{"formula": "3C-SiC", "sg": "F-43m", "case": "B on Si's site next to B on Si's site, in its lowest form at each charge", "xc": "DFT-HSE06", "remark": "not checked against measurements", "lowest principal value of the elastic dipole (positive if it expands the crystal) (charge 0) [eV]": -21.1, "middle principal value of the elastic dipole (positive if it expands the crystal) (charge 0) [eV]": -16.7, "highest principal value of the elastic dipole (positive if it expands the crystal) (charge 0) [eV]": -4.9}
{"formula": "InGaZnO4", "sg": "P2/m", "case": "vacancy of In next to a vacancy of O, with its cations ordered, in its lowest form at each charge", "xc": "DD-r²SCAN", "remark": "the supercell may bias an open shell's anisotropy; not checked against measurements", "lowest principal value of the elastic dipole (positive if it expands the crystal) (charge 0) [eV]": -2.3, "middle principal value of the elastic dipole (positive if it expands the crystal) (charge 0) [eV]": 4.1, "highest principal value of the elastic dipole (positive if it expands the crystal) (charge 0) [eV]": 8.9}
{"formula": "monoclinic HfO2", "sg": "P21/c", "case": "N on O's site next to interstitial Li, in its lowest form at each charge", "xc": "DFT-HSE06", "remark": "the pair may not be bound; not checked against measurements", "lowest principal value of the elastic dipole (positive if it expands the crystal) (charge +2, Fermi level at the valence band top) [eV]": 2.6, "middle principal value of the elastic dipole (positive if it expands the crystal) (charge +2, Fermi level at the valence band top) [eV]": 10.9, "highest principal value of the elastic dipole (positive if it expands the crystal) (charge +2, Fermi level at the valence band top) [eV]": 12.4}
{"formula": "cubic Au", "sg": "Fm-3m, #225", "case": "(Co_Au–V_Au) defect complex, in the lowest form on its migration path", "xc": "DFT-PBEsol", "remark": "a rival form or path lies close; this method missed its lab check", "lowest principal value of the elastic dipole (positive if it expands the crystal) [eV]": -13.3, "middle principal value of the elastic dipole (positive if it expands the crystal) [eV]": -13.1, "highest principal value of the elastic dipole (positive if it expands the crystal) [eV]": -13.1}
{"formula": "wurtzite ZnO", "sg": "P6_3mc, #186", "case": "Li_i, in its lowest form at each charge", "xc": "DFT-HSE06", "remark": "not checked against measurements", "lowest principal value of the elastic dipole (positive if it expands the crystal) (charge +1, Fermi level at the valence band top) [eV]": 4.9, "middle principal value of the elastic dipole (positive if it expands the crystal) (charge +1, Fermi level at the valence band top) [eV]": 5.8, "highest principal value of the elastic dipole (positive if it expands the crystal) (charge +1, Fermi level at the valence band top) [eV]": 5.8}
{"formula": "wurtzite GaN", "case": "Ru_Ga, in its lowest form at each charge", "xc": "DD-r²SCAN", "remark": "not checked against measurements", "lowest principal value of the elastic dipole (positive if it expands the crystal) (charge +1, Fermi level at the valence band top) [eV]": 0.7, "middle principal value of the elastic dipole (positive if it expands the crystal) (charge +1, Fermi level at the valence band top) [eV]": 5.2, "highest principal value of the elastic dipole (positive if it expands the crystal) (charge +1, Fermi level at the valence band top) [eV]": 5.2}
{"formula": "monoclinic ZrHfO4", "sg": "Pc, #7", "case": "(V_Zr–H_i) defect complex, an ordered alloy, in its lowest form at each charge", "xc": "DFT-r2SCAN", "remark": "not checked against measurements", "lowest principal value of the elastic dipole (positive if it expands the crystal) (charge -1, Fermi level at the valence band top) [eV]": -3.2, "middle principal value of the elastic dipole (positive if it expands the crystal) (charge -1, Fermi level at the valence band top) [eV]": 6.8, "highest principal value of the elastic dipole (positive if it expands the crystal) (charge -1, Fermi level at the valence band top) [eV]": 14.8}
{"formula": "diamond cubic Si", "sg": "Fd-3m, #227", "case": "Pt_i, in its lowest form at each charge", "xc": "DFT-HSE06", "lowest principal value of the elastic dipole (positive if it expands the crystal) (charge 0) [eV]": 7.6, "middle principal value of the elastic dipole (positive if it expands the crystal) (charge 0) [eV]": 8.8, "highest principal value of the elastic dipole (positive if it expands the crystal) (charge 0) [eV]": 8.8}
{"formula": "C54 TiSi2", "sg": "Fddd", "case": "Re on Ti's site", "xc": "RPBE", "remark": "not checked against measurements", "lowest principal value of the elastic dipole (positive if it expands the crystal) [eV]": -5.4, "middle principal value of the elastic dipole (positive if it expands the crystal) [eV]": -5.2, "highest principal value of the elastic dipole (positive if it expands the crystal) [eV]": -4.1}
{"formula": "α-quartz SiO2", "case": "Al_Si, in its lowest form at each charge", "xc": "DFT-HSE06", "remark": "not checked against measurements", "lowest principal value of the elastic dipole (positive if it expands the crystal) (charge -1, Fermi level at the valence band top) [eV]": 0.7, "middle principal value of the elastic dipole (positive if it expands the crystal) (charge -1, Fermi level at the valence band top) [eV]": 1.6, "highest principal value of the elastic dipole (positive if it expands the crystal) (charge -1, Fermi level at the valence band top) [eV]": 4.2}
{"formula": "diamond (C)", "case": "(V_C–V_C) defect complex, in its lowest form at each charge", "xc": "DFT-r2SCAN", "remark": "the spin is unsure", "lowest principal value of the elastic dipole (positive if it expands the crystal) (charge 0) [eV]": -12.3, "middle principal value of the elastic dipole (positive if it expands the crystal) (charge 0) [eV]": 2.1, "highest principal value of the elastic dipole (positive if it expands the crystal) (charge 0) [eV]": 9.9}
{"formula": "wurtzite BeO", "sg": "P6_3mc, #186", "case": "Li_Be, in its lowest form at each charge", "xc": "DFT-HSE06", "remark": "not checked against measurements", "lowest principal value of the elastic dipole (positive if it expands the crystal) (charge 0) [eV]": 3.9, "middle principal value of the elastic dipole (positive if it expands the crystal) (charge 0) [eV]": 10.1, "highest principal value of the elastic dipole (positive if it expands the crystal) (charge 0) [eV]": 10.1}
{"formula": "β-Si3N4", "sg": "P63/m", "case": "interstitial O, in its lowest form at each charge", "xc": "DD-r²SCAN", "remark": "the supercell may bias an open shell's anisotropy; not checked against measurements", "lowest principal value of the elastic dipole (positive if it expands the crystal) (charge +1, Fermi level at the valence band top) [eV]": 7.3, "middle principal value of the elastic dipole (positive if it expands the crystal) (charge +1, Fermi level at the valence band top) [eV]": 16.4, "highest principal value of the elastic dipole (positive if it expands the crystal) (charge +1, Fermi level at the valence band top) [eV]": 27.2}
{"formula": "sinoite (Si2N2O)", "case": "Ge_Si, in its lowest form at each charge", "xc": "DD-r²SCAN", "remark": "not checked against measurements", "lowest principal value of the elastic dipole (positive if it expands the crystal) (charge 0) [eV]": 3.0, "middle principal value of the elastic dipole (positive if it expands the crystal) (charge 0) [eV]": 4.2, "highest principal value of the elastic dipole (positive if it expands the crystal) (charge 0) [eV]": 4.7}
{"formula": "bixbyite In2O3", "sg": "Ia-3", "case": "Sb on In's site, in its lowest form at each charge", "xc": "DFT-r2SCAN", "remark": "not checked against measurements", "lowest principal value of the elastic dipole (positive if it expands the crystal) (charge +2, Fermi level at the valence band top) [eV]": -2.3, "middle principal value of the elastic dipole (positive if it expands the crystal) (charge +2, Fermi level at the valence band top) [eV]": -2.3, "highest principal value of the elastic dipole (positive if it expands the crystal) (charge +2, Fermi level at the valence band top) [eV]": 2.2}
{"formula": "w-AlN", "case": "(Ge_Al–V_N) defect complex, in its lowest form at each charge", "xc": "DD-r²SCAN", "remark": "not checked against measurements", "lowest principal value of the elastic dipole (positive if it expands the crystal) (charge 0) [eV]": -5.4, "middle principal value of the elastic dipole (positive if it expands the crystal) (charge 0) [eV]": -5.4, "highest principal value of the elastic dipole (positive if it expands the crystal) (charge 0) [eV]": 14.3}
{"formula": "zinc blende SiGe", "sg": "F-43m, #216", "case": "(P_Ge–P_Si) defect complex, an ordered alloy, in its lowest form at each charge", "xc": "DD-r²SCAN", "remark": "not checked against measurements", "lowest principal value of the elastic dipole (positive if it expands the crystal) (charge 0) [eV]": -7.2, "middle principal value of the elastic dipole (positive if it expands the crystal) (charge 0) [eV]": -7.2, "highest principal value of the elastic dipole (positive if it expands the crystal) (charge 0) [eV]": 12.0}
{"formula": "cubic Sc2O3", "sg": "Ia-3", "case": "interstitial Na, in the lowest form on its migration path", "xc": "DFT-HSE06", "remark": "not checked against measurements", "lowest principal value of the elastic dipole (positive if it expands the crystal) (charge +1, Fermi level at the valence band top) [eV]": 8.2, "middle principal value of the elastic dipole (positive if it expands the crystal) (charge +1, Fermi level at the valence band top) [eV]": 8.2, "highest principal value of the elastic dipole (positive if it expands the crystal) (charge +1, Fermi level at the valence band top) [eV]": 8.5}
{"formula": "tetragonal MoSi2", "case": "Fe_Mo", "xc": "RPBE", "remark": "not checked against measurements", "lowest principal value of the elastic dipole (positive if it expands the crystal) [eV]": -5.9, "middle principal value of the elastic dipole (positive if it expands the crystal) [eV]": -3.8, "highest principal value of the elastic dipole (positive if it expands the crystal) [eV]": -3.8}
{"formula": "face-centered cubic Rh", "case": "(Ti_Rh–V_Rh) defect complex, in the lowest form on its migration path", "xc": "DFT-PBEsol", "remark": "a rival form or path lies close; this method missed its lab check", "lowest principal value of the elastic dipole (positive if it expands the crystal) [eV]": -7.8, "middle principal value of the elastic dipole (positive if it expands the crystal) [eV]": -6.4, "highest principal value of the elastic dipole (positive if it expands the crystal) [eV]": -6.2}
{"formula": "theta-Al2O3", "case": "H_i, in its lowest form at each charge", "xc": "DD-r²SCAN", "remark": "not checked against measurements", "lowest principal value of the elastic dipole (positive if it expands the crystal) (charge -1, Fermi level at the valence band top) [eV]": 2.2, "middle principal value of the elastic dipole (positive if it expands the crystal) (charge -1, Fermi level at the valence band top) [eV]": 6.9, "highest principal value of the elastic dipole (positive if it expands the crystal) (charge -1, Fermi level at the valence band top) [eV]": 13.1}
{"formula": "monoclinic ZrO2", "sg": "P21/c", "case": "Au on Zr's site, in its lowest form at each charge", "xc": "DFT-r2SCAN", "remark": "not checked against measurements", "lowest principal value of the elastic dipole (positive if it expands the crystal) (charge -1, Fermi level at the valence band top) [eV]": 0.4, "middle principal value of the elastic dipole (positive if it expands the crystal) (charge -1, Fermi level at the valence band top) [eV]": 5.2, "highest principal value of the elastic dipole (positive if it expands the crystal) (charge -1, Fermi level at the valence band top) [eV]": 11.0}
{"formula": "L12 ScAl3", "case": "Pd_Sc", "xc": "DFT-PBEsol", "remark": "not checked against measurements", "lowest principal value of the elastic dipole (positive if it expands the crystal) [eV]": -1.7, "middle principal value of the elastic dipole (positive if it expands the crystal) [eV]": -1.7, "highest principal value of the elastic dipole (positive if it expands the crystal) [eV]": 1.4}